formula & space group & system & theory & remark & result & experiment \\
\hline
InLi$_{3}$ & #225 & - & PBE+D3(BJ) & - & density of states N(E) averaged over approximately E$_{F}$ ± 0.2 eV 0.382 states/eV per atom; avg. Fermi velocity v$_{F}$ 8.690 10⁵ m/s & - \\
bcc elemental iron & #229 & under biaxial strain of +2% in the (001) plane, other dimensions fixed & r2SCAN & - & density of states N(E) averaged over approximately E$_{F}$ ± 0.2 eV 0.761 states/eV per atom; avg. Fermi velocity v$_{F}$ 4.391 10⁵ m/s; DOS spin polarization near E$_{F}$ -67.68 %; largest on-site spin moment 2.718 Bohr magnetons & unstrained Fe (bcc, Im-3m): ordered moment 2.22 μB (for Fe, polarised neutron diffraction) \\
ordered MoGe$_{0.75}$Sn$_{0.25}$ & #160 & - & PBE & - & density of states N(E) averaged over approximately E$_{F}$ ± 0.2 eV 0.719 states/eV per atom & - \\
CoNi$_{2}$Pd$_{3}$Si$_{3}$ & #119 & at p = 12 GPa & LDA & - & density of states N(E) averaged over approximately E$_{F}$ ± 0.2 eV 0.622 states/eV per atom & - \\
B8 beryllium telluride & - & - & WC & - & density of states N(E) averaged over approximately E$_{F}$ ± 0.2 eV 0.152 states/eV per atom; avg. Fermi velocity v$_{F}$ 5.815 10⁵ m/s & - \\
alpha-elemental tin & #227 & ε$_{biax}$ = -0.5% in the (001) plane & LAK & - & density of states N(E) averaged over approximately E$_{F}$ ± 0.2 eV 0.034 states/eV per atom; strain energy E$_{s}$ 0.333 meV atom⁻¹; average in-plane stress (tensile positive) -0.305 GPa & - \\
B2 CoAl & Pm-3m & - & PBE & - & density of states N(E) averaged over approximately E$_{F}$ ± 0.2 eV 0.430 states/eV per atom; avg. Fermi velocity v$_{F}$ 2.837 10⁵ m/s; isotropically averaged Drude plasma energy 3.963 eV; direction-averaged ρλ 17.19 10⁻¹⁶ Ω m² & - \\
AuPO2 & R-3m & on the lattice of AuAsO2 & PBEsol & doubtful & density of states N(E) averaged over approximately E$_{F}$ ± 0.2 eV 0.098 states/eV per atom & - \\
AsBiGePb & #160 & ε$_{biax}$ = +0.75% in the (10-10) plane & LDA & - & density of states N(E) averaged over approximately E$_{F}$ ± 0.2 eV 0.333 states/eV per atom; avg. Fermi velocity v$_{F}$ 10.37 10⁵ m/s; strain energy E$_{s}$ 1.017 meV atom⁻¹; average in-plane stress (tensile positive) 0.776 GPa & - \\
GdCo5 & P6/mmm & - & LDA & - & density of states N(E) averaged over approximately E$_{F}$ ± 0.2 eV 1.631 states/eV per atom; DOS spin polarization near E$_{F}$ -78.68 %; largest on-site spin moment 6.797 Bohr magnetons & - \\
ClLiNNb & #187 & at p = 9 GPa & PBE & - & density of states N(E) averaged over approximately E$_{F}$ ± 0.2 eV 0.485 states/eV per atom & - \\
FeBr$_{2}$ (iron dibromide) & - & two-dimensional crystal & PBEsol & - & density of states N(E) averaged over approximately E$_{F}$ ± 0.2 eV 0.868 states/eV per atom; DOS spin polarization near E$_{F}$ -100 %; largest on-site spin moment 3.450 Bohr magnetons & - \\